DFT results

LC-ωPBE-D3(BJ)/SMD//B3LYP-D4 gives the aqueous cleavage of the Si-H bond of Si-H on the dimer of a nine-atom cage cut from Si(100) and capped with H (a cluster model of silicon) by F⁻ (3 further explicit waters, etchant at 1 mol/L, associative path) (remark: this method missed its lab check) a Gibbs free energy of the reactant complex relative to the separated reactants at 25 °C of 31.2 kJ/mol, a first transition-state Gibbs energy referenced to infinitely separated reactants (silicon–oxygen bond formation and 2 hydrogen transfers, 25 °C) of 110.1 kJ/mol, a relative free energy ΔG of the adduct IM1 at 25 °C (separated reactants taken as zero) of 111.0 kJ/mol, a Gibbs energy of the second transition state relative to the separated reactants (Si-F forms, Si-O breaks and 3 H transfers, 25 °C) of 166.4 kJ/mol, a relative Gibbs energy of the adduct INT2 (25 °C, separated reactants as zero) of 61.8 kJ/mol and a Gibbs energy of the third transition state relative to the separated reactants (Si-H breaks and H transfer, 25 °C) of 146.9 kJ/mol.
ωB97M-V/C-PCM//B3LYP-D4 gives the aqueous cleavage of the Sn-O bond of Sn(OH)3-OIn(OH)2(H2O) (a cluster model of an oxide of In, Ga, Zn or Sn, such as IGZO or ITO) by OH⁻ (3 further explicit waters, etchant at 1 mol/L, hydrolysis) (remark: this method missed its lab check; includes the metal's uptake of water; the metal may hold too few waters; forms with a further bridge, which can be much lower, were left out) a Gibbs free energy of the reactant complex relative to the separated reactants at 25 °C of -152.7 kJ/mol, a ΔG‡ (Sn–O cleavage, 25 °C, vs. separated reactants) of -104.4 kJ/mol and a relative Gibbs energy of the post-reaction complex (25 °C, separated reactants as zero) of -104.6 kJ/mol.
ωB97M-V/SMD//B3LYP-D4 gives the wet-etch step in which aqueous OH⁻ breaks the Si-O bond of the SiO$_{2}$ cluster model Si(OSiH$_{3}$)$_{3}$-OSiH$_{3}$ (3 further explicit waters, etchant at 1 mol/L, associative path) (remark: this method missed its lab check) a Gibbs free energy of the reactant complex relative to the separated reactants at 25 °C of 41.5 kJ/mol, a G(TS1) − G(separated reactants) for Si–O formation at 25 °C of 54.2 kJ/mol, a Gibbs free energy change for forming the intermediate adduct from the separated reactants at 25 °C of 1.8 kJ/mol, a ΔG$_{TS2}$ relative to the free reactants (Si-O breaking, T = 25 °C) of 28.5 kJ/mol and a relative Gibbs energy of the post-reaction complex (25 °C, separated reactants as zero) of -9.6 kJ/mol.
DLPNO-CCSD(T)/CBS//B3LYP-D4 plus ωB97M-V/SMD solvation gives the B-O hydrolysis step in the dissolution of borosilicate glass by liquid water (cluster model B(OH)F-OSi(OH)$_{3}$) (3 further explicit waters, in pure water, associative path) (remark: this method missed its lab check) a Gibbs free energy of the reactant complex relative to the separated reactants at 25 °C of 9.2 kJ/mol, a G(TS1) − G(separated reactants) for B–O formation at 25 °C of 24.6 kJ/mol, a relative free energy ΔG of the adduct IM1 at 25 °C (separated reactants taken as zero) of 8.7 kJ/mol, a relative Gibbs energy of the adduct INT2 (25 °C, separated reactants as zero) of 22.8 kJ/mol, a Gibbs free energy of the third intermediate (adduct) relative to the separated reactants at 25 °C of 32.0 kJ/mol and a Gibbs free energy change at 25 °C on going from the separated reactants to transition state 4 (breaking of the B-O bond) of 37.1 kJ/mol.
LC-ωPBE-D3(BJ)/SMD//B3LYP-D4 gives the reaction of the TiO$_{2}$ model cluster Ti(OH)$_{3}$-OTi(OH)$_{3}$ with two molecules of HF in water that breaks the Ti–O bond (3 further explicit waters, etchant at 1 mol/L, its parts already together, a path on which the metal first binds the new group) (remark: this method missed its lab check; includes the metal's uptake of water; the metal may hold too few waters; forms with a further bridge, which can be much lower, were left out) a Gibbs free energy of the reactant complex relative to the separated reactants at 25 °C of 2.8 kJ/mol, a G(TS1) − G(separated reactants) for Ti–F formation at 25 °C of 26.2 kJ/mol, a free-energy difference at 25 °C (first intermediate, with the bond intact and a non-water entering group attached to the metal, minus separated reactants) of 19.7 kJ/mol, a Gibbs free energy change from the isolated reactants to the second transition state (involving 2 H transfers) at 25 °C of 20.6 kJ/mol, a relative free energy of the bond-intact second intermediate bearing a new non-aqua ligand on the metal (25 °C, sum of isolated reactants set to zero) of -25.8 kJ/mol and a relative Gibbs energy of transition state 3 (Ti-F formation and 2 H transfers, separated reactants = 0, 25 °C) of -0.4 kJ/mol.
PBE0-D3(BJ)/SMD//B3LYP-D4 predicts that the aqueous cleavage of the Ge-O bond of Ge(OH)3-OGe(OH)3 (a cluster model of GeO2) by OH⁻ (3 further explicit waters, etchant at 1 mol/L, associative path) (remark: this method missed its lab check) has a Gibbs free energy of the reactant complex relative to the separated reactants at 25 °C of -28.9 kJ/mol, a G(TS1) − G(separated reactants) for Ge–O bond formation with H transfer at 25 °C of -6.8 kJ/mol, a Gibbs free energy change for forming the intermediate adduct from the separated reactants at 25 °C of -31.8 kJ/mol, a ΔG$_{TS2}$ relative to the free reactants (Ge-O breaking, T = 25 °C) of 4.5 kJ/mol and a relative Gibbs energy of the post-reaction complex (25 °C, separated reactants as zero) of -24.9 kJ/mol.
LC-ωPBE-D3(BJ)/SMD//B3LYP-D4 predicts that the aqueous cleavage of the Si-Ge bond of SiH2(GeH3)-GeH3 (a cluster model of SiGe) by water (helped by NH3) (3 further explicit waters, etchant at 1 mol/L, direct path with no adduct) (remark: this method missed its lab check) has a Gibbs free energy of the reactant complex relative to the separated reactants at 25 °C of 26.8 kJ/mol, a TS1 Gibbs energy at 25 °C referenced to the separated reactants (silicon–oxygen bond formation, silicon–germanium bond cleavage and hydrogen transfer) of 80.8 kJ/mol, a G(intermediate) − G(separated reactants) at 25 °C (bond broken, new group on the center) of 63.5 kJ/mol, a G$_{rel}$ of the 2nd TS (H transfer, 25 °C, reference: reactants at infinite separation) of 67.9 kJ/mol and a relative Gibbs energy of the post-reaction complex (25 °C, separated reactants as zero) of -26.6 kJ/mol.
PBE0-D3(BJ)/SMD//B3LYP-D4 gives the aqueous cleavage of the Si-Si bond of SiH(OH)-SiH2 in the ring SiH(OH)(SiH2)4 (a cluster model of amorphous silicon) by HF (3 further explicit waters, etchant at 1 mol/L, associative path) (remark: this method missed its lab check) a Gibbs free energy of the reactant complex relative to the separated reactants at 25 °C of 13.9 kJ/mol, a first transition-state Gibbs energy referenced to infinitely separated reactants (silicon–fluorine bond formation and 2 hydrogen transfers, 25 °C) of 52.6 kJ/mol, a relative free energy ΔG of the adduct IM1 at 25 °C (separated reactants taken as zero) of 49.2 kJ/mol, a ΔG‡ of TS2 (Si–Si scission, 25 °C) measured from the separated reactants of 73.2 kJ/mol, a G$_{rel}$ of intermediate 2 after bond scission and attachment of a new group to the center (25 °C, reference: separated reactants) of 55.5 kJ/mol and a relative Gibbs energy of the post-reaction complex (25 °C, separated reactants as zero) of -77.0 kJ/mol.
PBE0-D3(BJ)/SMD//B3LYP-D4 predicts that the reaction of the Ga$_{2}$O$_{3}$ model cluster Ga(OH)$_{2}$(H$_{2}$O)-OGa(OH)$_{2}$(H$_{2}$O) with two molecules of HF in water that breaks the Ga–O bond (3 further explicit waters, etchant at 1 mol/L, its parts already together, a path on which the metal first binds the new group) (remark: this method missed its lab check; includes the metal's uptake of water; the metal may hold too few waters; forms with a further bridge, which can be much lower, were left out) has a Gibbs free energy of the reactant complex relative to the separated reactants at 25 °C of -16.2 kJ/mol, a G(TS1) − G(separated reactants) for Ga–F formation at 25 °C of 0.5 kJ/mol, a free-energy difference at 25 °C (first intermediate, with the bond intact and a non-water entering group attached to the metal, minus separated reactants) of -34.5 kJ/mol, a G(TS2) − ΣG(isolated reactants) for the Ga–F bond-forming step at 25 °C of -0.8 kJ/mol, a relative free energy of the bond-intact second intermediate bearing a new non-aqua ligand on the metal (25 °C, sum of isolated reactants set to zero) of -55.4 kJ/mol and a G(TS3, Ga-O breaking) − ΣG(isolated reactants) at 25 °C of -13.3 kJ/mol.
r2SCAN-D4/SMD//B3LYP-D4 gives the aqueous cleavage of the Si-N bond of Si(OH)3-NHSiH3 (a cluster model of silicon nitride) by F⁻ (1 further explicit water, etchant at 1 mol/L, associative path) (remark: this method missed its lab check; with so few waters the separated reactants lie too high, so the etchant seems too reactive) a Gibbs free energy of the reactant complex relative to the separated reactants at 25 °C of -22.9 kJ/mol, a G(TS1) − G(separated reactants) for Si–F formation at 25 °C of -0.8 kJ/mol, a relative free energy ΔG of the adduct IM1 at 25 °C (separated reactants taken as zero) of -16.3 kJ/mol, a relative Gibbs energy of the adduct INT2 (25 °C, separated reactants as zero) of 23.5 kJ/mol and a relative Gibbs energy of the post-reaction complex (25 °C, separated reactants as zero) of -36.8 kJ/mol.
ωB97M-V/SMD//B3LYP-D4 predicts that Ge-Ge bond cleavage by HF in the germanium cluster model Ge(GeH$_{3}$)F$_{2}$-GeH$_{3}$ in water (3 further explicit waters, etchant at 1 mol/L, direct path with no adduct) (remark: this method missed its lab check) has a Gibbs free energy of the reactant complex relative to the separated reactants at 25 °C of 28.1 kJ/mol, a G(intermediate) − G(separated reactants) at 25 °C (bond broken, new group on the center) of 137.7 kJ/mol, a Gibbs free energy change from the isolated reactants to the second transition state (involving 2 H transfers) at 25 °C of 145.6 kJ/mol and a relative Gibbs energy of the post-reaction complex (25 °C, separated reactants as zero) of 9.7 kJ/mol.
ωB97M-V/C-PCM//B3LYP-D4 predicts that germanium–chlorine bond cleavage in Ge(OH)$_{3}$-Cl by HF under aqueous conditions (3 further explicit waters, etchant at 1 mol/L, associative path) (remark: this method missed its lab check) has a Gibbs free energy of the reactant complex relative to the separated reactants at 25 °C of 19.3 kJ/mol, a G(TS1) − G(separated reactants) for Ge–F bond formation with H transfer at 25 °C of 35.6 kJ/mol, a relative free energy ΔG of the adduct IM1 at 25 °C (separated reactants taken as zero) of 10.6 kJ/mol, a G$_{rel}$ of the 2nd TS (H transfer, 25 °C, reference: reactants at infinite separation) of 7.9 kJ/mol, a relative Gibbs energy of the adduct INT2 (25 °C, separated reactants as zero) of 1.4 kJ/mol and a relative Gibbs energy of the post-reaction complex (25 °C, separated reactants as zero) of 20.8 kJ/mol.
ωB97M-V/C-PCM//B3LYP-D4 predicts that the aqueous cleavage of the Si-O bond of Si(C3H7)(OH)2-OSiH3 (a cluster model of a low-k film or a silane's monolayer) by water (3 further explicit waters, in pure water, associative path) (remark: this method missed its lab check) has a Gibbs free energy of the reactant complex relative to the separated reactants at 25 °C of 13.5 kJ/mol, a Gibbs free energy change for forming the intermediate adduct from the separated reactants at 25 °C of 115.3 kJ/mol, a free energy at 25 °C of the transition state TS2 for Si–O cleavage with 2-fold H transfer relative to the reactants at infinite separation of 127.9 kJ/mol and a relative Gibbs energy of the post-reaction complex (25 °C, separated reactants as zero) of 26.4 kJ/mol.
ωB97M-V/SMD//B3LYP-D4 gives the aqueous cleavage of the Ta-O bond of TaO(OH)2-OTaO(OH)2 (a cluster model of Ta2O5) by oxalic acid (3 further explicit waters, etchant at 1 mol/L) (remark: this method missed its lab check; includes the metal's uptake of water; the metal may hold too few waters; forms with a further bridge, which can be much lower, were left out) a Gibbs free energy of the reactant complex relative to the separated reactants at 25 °C of -62.7 kJ/mol and a relative Gibbs energy of the post-reaction complex (25 °C, separated reactants as zero) of -96.1 kJ/mol.
ωB97M-V/C-PCM//B3LYP-D4 predicts that the aqueous cleavage of the In-N bond of InCl2(H2O)-NH2 (a cluster model of InN) by HCl (3 further explicit waters, etchant at 1 mol/L, its parts already together, a path on which the metal first binds the new group) (remark: this method missed its lab check; includes the metal's uptake of water; the metal may hold too few waters) has a Gibbs free energy of the reactant complex relative to the separated reactants at 25 °C of -73.7 kJ/mol, a G(TS1) − G(separated reactants) for In–Cl formation at 25 °C of -47.8 kJ/mol, a G$_{rel}$ of the intermediate after coordination of a new non-water ligand to the metal and before bond cleavage (25 °C, reference: separated reactants) of -86.1 kJ/mol, a ΔG$_{TS2}$ relative to the free reactants (In-N breaking, T = 25 °C) of -34.1 kJ/mol and a relative Gibbs energy of the post-reaction complex (25 °C, separated reactants as zero) of -67.0 kJ/mol.
LC-ωPBE-D3(BJ)/SMD//B3LYP-D4 gives the aqueous cleavage of the Si-C bond of Si(CH2SiH3)2F-CH2SiH3 (a cluster model of SiC or SiCO) by F⁻ (3 further explicit waters, etchant at 1 mol/L, associative path) (remark: this method missed its lab check) a Gibbs free energy of the reactant complex relative to the separated reactants at 25 °C of 34.9 kJ/mol, a G(TS1) − G(separated reactants) for Si–F formation at 25 °C of 46.1 kJ/mol, a Gibbs free energy change for forming the intermediate adduct from the separated reactants at 25 °C of 46.5 kJ/mol, a ΔG(25 °C) for separated reactants → TS2 (2 H transfers accompanying Si–C cleavage) of 178.8 kJ/mol and a relative Gibbs energy of the post-reaction complex (25 °C, separated reactants as zero) of -37.5 kJ/mol.